DFT results

MgSn3 (space group Pm-3m) by r²SCAN => volumetric mass density 6.224 g cm⁻³, average distance from each atom to its closest neighbor 3.298 angstrom, a-axis lattice constant 4.665 angstrom, average of the 12 shortest interatomic distances from the Sn site 3.298 angstrom
PdSe5 (palladium selenide) (space group P2/m) by r²SCAN => volumetric mass density 6.176 g cm⁻³, average distance from each atom to its closest neighbor 2.508 angstrom, a-axis lattice constant 4.789 angstrom, lattice constant b 3.761 angstrom, c-axis lattice parameter 7.483 angstrom, conventional unit-cell parameter β 90.88 degrees
Y4Si2N (space group I4/mmm) by r²SCAN => volumetric mass density 4.464 g cm⁻³, average distance from each atom to its closest neighbor 2.554 angstrom, a-axis lattice constant 4.561 angstrom, c-axis lattice parameter 15.22 angstrom, average of the 9 shortest interatomic distances from the Si site 3.152 angstrom
Al2TeSe (space group C2) by r²SCAN => volumetric mass density 4.765 g cm⁻³, average distance from each atom to its closest neighbor 2.731 angstrom, a-axis lattice constant 6.935 angstrom, lattice constant b 12.04 angstrom, c-axis lattice parameter 6.928 angstrom, conventional unit-cell parameter β 109.6 degrees
Zr-Zn-Al-In compound Zr2Zn2Al3In (space group Fmmm) by r²SCAN => volumetric mass density 6.017 g cm⁻³, average distance from each atom to its closest neighbor 2.901 angstrom, a-axis lattice constant 8.202 angstrom, lattice constant b 8.209 angstrom, c-axis lattice parameter 8.344 angstrom, mean Al–neighbor distance (12 nearest neighbors) 2.918 angstrom
PdSiS4 (space group C2/m) by r2SCAN+D3(BJ) => volumetric mass density 3.940 g cm⁻³, average distance from each atom to its closest neighbor 2.304 angstrom, a-axis lattice constant 11.41 angstrom, lattice constant b 3.360 angstrom, c-axis lattice parameter 5.863 angstrom, conventional unit-cell parameter β 99.99 degrees
Eu4O4SeS (space group C2/m) by GGA-PBEsol => volumetric mass density 7.449 g cm⁻³, average distance from each atom to its closest neighbor 2.425 angstrom, a-axis lattice constant 15.11 angstrom, lattice constant b 3.854 angstrom, c-axis lattice parameter 6.679 angstrom, conventional unit-cell parameter β 116.2 degrees
BaZrV2O8 (space group P-3m1) by HSE => volumetric mass density 3.793 g cm⁻³, average distance from each atom to its closest neighbor 1.815 angstrom, a-axis lattice constant 5.625 angstrom, c-axis lattice parameter 7.325 angstrom, average of the 6 shortest interatomic distances from the Zr site 2.075 angstrom
Ge2Sn5C (space group Pmm2) by GGA-PBEsol => volumetric mass density 5.947 g cm⁻³, average distance from each atom to its closest neighbor 2.412 angstrom, a-axis lattice constant 4.074 angstrom, lattice constant b 8.492 angstrom, c-axis lattice parameter 6.060 angstrom, average distance from the Sn site to the atoms in its nearest-neighbour shell 2.658 angstrom
Rh-Zn-Al compound RhZn2Al6 (space group P-62m) by r²SCAN => volumetric mass density 4.796 g cm⁻³, average distance from each atom to its closest neighbor 2.581 angstrom, a-axis lattice constant 7.122 angstrom, c-axis lattice parameter 3.118 angstrom, average of the 9 shortest interatomic distances from the Rh site 2.577 angstrom
NbZr2TiN2 (niobium zirconium titanium nitride) (space group Amm2) by r²SCAN => volumetric mass density 6.703 g cm⁻³, average distance from each atom to its closest neighbor 2.151 angstrom, a-axis lattice constant 3.185 angstrom, lattice constant b 7.674 angstrom, c-axis lattice parameter 7.121 angstrom, average of the 3 shortest interatomic distances from the Nb site 2.192 angstrom
Cd4Zn2SeS3Te2 (space group C2) by HSE => volumetric mass density 5.160 g cm⁻³, average distance from each atom to its closest neighbor 2.535 angstrom, a-axis lattice constant 6.003 angstrom, lattice constant b 18.05 angstrom, c-axis lattice parameter 6.003 angstrom, conventional unit-cell parameter β 90.86 degrees
Ni2PdSi2 (nickel palladium silicide) (space group P4/mbm) by r²SCAN => volumetric mass density 7.817 g cm⁻³, average distance from each atom to its closest neighbor 2.379 angstrom, a-axis lattice constant 6.540 angstrom, c-axis lattice parameter 2.781 angstrom, average of the 13 shortest interatomic distances from the Ni site 2.606 angstrom
BaZnOSe (space group Cmcm) by r²SCAN => volumetric mass density 5.904 g cm⁻³, average distance from each atom to its closest neighbor 2.325 angstrom, a-axis lattice constant 4.079 angstrom, lattice constant b 13.26 angstrom, c-axis lattice parameter 6.190 angstrom, average of the 2 shortest interatomic distances from the Se site 2.433 angstrom
Ti-Ru-Au-Sn compound TiRuAuSn (space group I-4m2) by GGA-PBEsol => volumetric mass density 11.87 g cm⁻³, average distance from each atom to its closest neighbor 2.830 angstrom, a-axis lattice constant 4.057 angstrom, c-axis lattice parameter 7.895 angstrom, average of the 12 shortest interatomic distances from the Au site 2.843 angstrom
Sr-Mg-Pd compound SrMg3Pd2 (space group P6/mmm) by r²SCAN => volumetric mass density 4.705 g cm⁻³, average distance from each atom to its closest neighbor 2.855 angstrom, a-axis lattice constant 5.997 angstrom, c-axis lattice parameter 4.231 angstrom, average of the 6 shortest interatomic distances from the Pd site 2.734 angstrom